Compound & Space group & System & Functional & Remark & Result \\
\hline
Hf2O8TiV & Pm, monoclinic & - & PET-OMat-S (machine-learned potential) & without LO-TO splitting & highest phonon wavenumber at q = 0 (without LO–TO splitting) 976 cm^-1 \\
InLuN2 & P4/mmm, tetragonal & - & PET-OMAD-S (machine-learned potential) & - & stiffness matrix element C44 125.3 GPa \\
CHfV & Pnma, orthorhombic & - & MACE-MPA-0 (machine-learned potential) & - & average volume per atom 14 A^3/atom \\
GeBiSbTe4 & - & sheet & r2SCAN meta-GGA & - & me* 0.12 m₀ \\
NbSi2Ti & P-6m2, hexagonal & - & DFT (PBE) & - & bulk modulus B 148 GPa \\
CHf2N3SiTi3 & Imm2, orthorhombic & - & r2SCAN meta-GGA & - & density of states N(E) averaged over approximately EF ± 0.2 eV 0.396 states/eV per atom \\
Ba2SnTiO6 & P4/mmm & - & DFT (PBE) & - & calculated energy gap 2.1 eV \\
Ti2TaNbRu4 & P4/mmm & - & DFT (PBE) & - & average volume per atom 15 A^3/atom \\